Compound; Case; Method; Remark; Result
Si(001)-(2×1):Cl; "reaction PH3(g) + Cl* → PH2* + HCl(g) (exchange with a surface group; the two bonds swap partners) at a surface Si atom, periodic surface cell, 2.36 nm²"; ωB97M-V//r²SCAN+rVV10; not checked against measurements; "activation barrier (from the adsorbed state) 1.14 eV; transition-state energy (relative to the separated reactants) 0.99 eV; reverse barrier (from an intermediate) 0.11 eV"
Ru(0001) with 1 ML of H in fcc hollow sites; reaction HfCp(NMe2)3 → Hf(NMe2)3* + C5H5* (HfCp(NMe2)3 = (cyclopentadienyl)tris(dimethylamido)hafnium), simulation cell cross-section 1.01 nm²; rev-vdW-DF2//r²SCAN+rVV10; "r2SCAN+rVV10 missed its lab check on barriers; a lower, reacted state exists; crowded by its periodic images"; activation barrier (from the adsorbed state) 1.86 eV
α-cristobalite SiO2(101) surface with 4.9 single silanols/nm²; etch step (*O)3Si(CF3) + HCl(g) → (*O)2SiCl(CF3) + *OH (HCl breaking the Si-O back bond), supercell cross-section 1.63 nm²; rev-vdW-DF2//r²SCAN+rVV10; r2SCAN+rVV10 missed its lab check on barriers; "activation barrier (from the adsorbed state) 1.61 eV; transition-state energy (relative to the separated reactants) 1.24 eV; reverse barrier 0.95 eV"
monoclinic ZrO2(-111), hydroxylated (4.5 bridging OH per nm²); reaction O-H* + Ru(PhEt)(Et-chd) → O-Ru(Et-chd)(PhEt·H)* (Ru(PhEt)(Et-chd) = (1-ethyl-1,4-cyclohexadiene)(ethylbenzene)ruthenium), simulation cell cross-section 1.33 nm²; r²SCAN+rVV10; "this method missed its lab check on barriers; a higher saddle may lie on the way; a lower path may exist"; "activation barrier (from the adsorbed state) 2.21 eV; transition-state energy (relative to the separated reactants) 1.08 eV"
β-phase Si3N4(0001) with surface group densities of 6.0 nm⁻² (NH2) and 6.0 nm⁻² (NH); "reaction N-SiH2(NHtBu)* + NH3 → N-SiH2(NH2)* + tBuNH2 (co-reactant's ligand exchange; following N-H* + SiH2(NHtBu)2 → N-SiH2(NHtBu)* + tBuNH2; the grafted Si is bonded to one NH of the surface), periodic surface cell, 1.50 nm²"; ωB97M-V//r²SCAN+rVV10; r2SCAN+rVV10 missed its lab check on barriers; "activation barrier (from the adsorbed state) 1.56 eV; transition-state energy (relative to the separated reactants) 1.20 eV; reverse barrier (from the adsorbed products) 1.64 eV; overall barrier (largest rise from any state to a later one, desorption included) 1.56 eV"
2×1-reconstructed Si0.5Ge0.5(100) surface, one H per dimer atom; etch step (*Ge)2(*SiH)Ge(OH) + H2O(g) + H2O(g) → (*Ge)2Ge(OH)2 + *SiH2 + H2O(g) (H2O breaking the Ge-Si dimer bond, with a second H2O as the proton's relay), 1.22 nm^2 surface supercell; RPBE//r²SCAN+rVV10; "r2SCAN+rVV10 missed its lab check on barriers; a higher saddle may lie on the way; a lower path may exist; one random arrangement of the alloy; the saddle covers only part of the step"; "activation barrier (from the adsorbed state) 1.72 eV; transition-state energy (relative to the separated reactants) 1.41 eV; reverse barrier (from the adsorbed products) 1.11 eV"
Pt(111) with 0.9 F per nm² on its terrace; etch step *PtF + *F → PtF2(g) (the Pt is an adatom, and takes F from the terrace), 1.07 nm² cell; RPBE//r²SCAN+rVV10; "not checked against measurements; its electronic state is in doubt"; activation barrier 0.19 eV
TiN(111), with a full layer of O in the places of the next N, and H on one O in three; reaction O-H* + TiCl4 → O-TiCl3* + HCl, 0.93 nm² cell; RPBE//r²SCAN+rVV10; "r2SCAN+rVV10 missed its lab check on barriers; a structure isn't fully relaxed"; "activation barrier (from the adsorbed state) 0.38 eV; transition-state energy (relative to the separated reactants) 0.98 eV"
non-crystalline Al2O3 with an areal fluorine density of 7.2 atoms nm⁻²; reaction MoOCl4 → MoOCl3* + Cl*, simulation cell cross-section 1.11 nm²; HSE06-D3(BJ)//r²SCAN+rVV10; "r2SCAN+rVV10 missed its lab check on barriers; includes a rearrangement of the surface; one patch of a glass that a learned potential made; the slab has a lower form"; activation barrier (from the adsorbed state) 0.41 eV
a-WO3 surface (4.1 OH nm⁻²) representing the native oxide of tungsten; "reaction Ru(dmpd)2 → C14H21Ru* + H* (by C-H scission; Ru(dmpd)2 = bis(2,4-dimethylpentadienyl)ruthenium), simulation cell cross-section 1.46 nm²"; r²SCAN+rVV10; "this method missed its lab check on barriers; a higher saddle may lie on the way; an unconfirmed saddle; one patch of a glass that a learned potential made"; "activation barrier (from the adsorbed state) 2.02 eV; transition-state energy (relative to the separated reactants) 0.81 eV"
carbon-doped oxide (SiCOH) with one CH3 per Si (amorphous Si22C22O33H66 model); reaction Si-CH3 + H2 → Si-H + CH4 of one molecule with one Si-CH3 bond, at the bond site of the lowest-energy saddle point identified; r²SCAN+rVV10; "barely checked against measurements; the glass is a bond-switching model; probably about 0.2 eV too low, to judge by coupled cluster on molecules"; activation barrier (from the molecule's lowest state beside the bond) 2.84 eV
bare Co(0001); reaction HfI4 → HfI3* + I*, 0.84 nm² cell; r²SCAN+rVV10; this method missed its lab check on barriers; "activation barrier (from the adsorbed state) 0.36 eV; transition-state energy (relative to the separated reactants) -3.99 eV"
amorphous Si:H at 10 at.% H concentration (cell composition H12Si108); reaction Si-H + H2 → Si-H + H2 of one molecule with one Si-H bond, at one 1.49 Å bond picked as typical, with the attacked Si bonded to 1 H and 3 Si, and the leaving H to 1 Si; r²SCAN+rVV10; "barely checked against measurements; a learned potential made the glass; other bonds change too; probably about 0.2 eV too low, to judge by coupled cluster on molecules"; activation barrier (from the molecule's lowest state beside the bond) 2.28 eV
otherwise hydrogen-covered germanium (001)-(2×1) surface; reaction SiH2I2(g) → SiH2I* + I* (dissociative adsorption) at the two atoms of one dimer (bare Ge and bare Ge), periodic surface cell, 2.56 nm²; rev-vdW-DF2//r²SCAN+rVV10; r2SCAN+rVV10 missed its lab check on barriers; "activation barrier (from the adsorbed state) 0.21 eV; transition-state energy (relative to the separated reactants) -0.40 eV; reverse barrier 1.41 eV; overall barrier (largest rise from any state to a later one) 0.21 eV"
Cu2O(100) with 5.6 bridging OH per nm² (a model of copper's native oxide); "reaction Ru(C6H6)(chd) → C12H13Ru* + H* (by C-H scission, and then H2O leaves to the gas, taking the surface's OH with it; Ru(C6H6)(chd) = (benzene)(1,3-cyclohexadiene)ruthenium), 1.43 nm² cell"; optB88-vdW//r²SCAN+rVV10; "r2SCAN+rVV10 missed its lab check on barriers; a lower path may exist"; "activation barrier (from the adsorbed state) 1.58 eV; transition-state energy (relative to the separated reactants) 0.61 eV"
amorphous Si2N2O substrate exposing 1.7 NH2, 3.4 OH and 3.4 NH sites per square nanometer; reaction N-H* + GeH4 → N-GeH3* + H2, simulation cell cross-section 1.18 nm²; r²SCAN+rVV10; "this method missed its lab check on barriers; its edge-sharing tetrahedra may be unusually reactive; one patch of a glass that a learned potential made; the slab has a lower form"; "activation barrier (from the adsorbed state) 1.85 eV; transition-state energy (relative to the separated reactants) 1.56 eV"
OH-terminated 4H-SiC(0001) (one OH per surface Si atom); etch step (*C)3Si(OH) + HF(g) + HF(g) → (*C)2SiF(OH) + *CH + HF(g) (HF breaking the Si-C back bond, with a second HF as the proton's relay), supercell cross-section 0.98 nm²; RPBE//r²SCAN+rVV10; "r2SCAN+rVV10 missed its lab check on barriers; on the hexagonally stacked one of this polytype's two terraces"; "activation barrier (from the adsorbed state) 3.56 eV; transition-state energy (relative to the separated reactants) 3.15 eV; reverse barrier (from the adsorbed products) 0.92 eV"
H-precovered Si0.75Ge0.25(001)-(2×1), reaction site excepted, under −1.0% epitaxial strain to match Si; reaction Cl* + H* → HCl(g) (recombinative desorption) at the two atoms of one dimer (Si-Cl and Ge-H), periodic surface cell, 2.36 nm²; r²SCAN+rVV10; "this method missed its lab check on barriers; no saddle was found; one random arrangement of the alloy"; activation barrier 2.66 eV
amorphous Ta2O5 surface with an OH density of 4.7 nm⁻²; reaction O-H* + Mo(C6H6)2 → O-Mo(C6H6)(C6H6·H)*, simulation cell cross-section 1.27 nm²; HSE06-D3(BJ)//r²SCAN+rVV10; "r2SCAN+rVV10 missed its lab check on barriers; a lower path may exist; one patch of a glass that a learned potential made; the slab has a lower form"; activation barrier (from the adsorbed state) 1.24 eV
vitreous Si4O5N2; reaction Si-N + NH3 → Si-NH2 + H-N of one molecule with one Si-N bond, one typical site, r(Si–N) = 1.71 Å, CN of attacked Si = 1 O + 3 N, CN of leaving N = 3 Si, θ(Si–N–Si) = 113°, 119° from the reacting bond; r²SCAN+rVV10; "barely checked against measurements; a learned potential made the glass; other bonds change too; probably about 0.2 eV too low, to judge by coupled cluster on molecules; includes the molecule's move from another atom, where it may react more easily; the attacked bond doesn't fully break"; activation barrier (from the molecule's lowest state beside the bond) 2.56 eV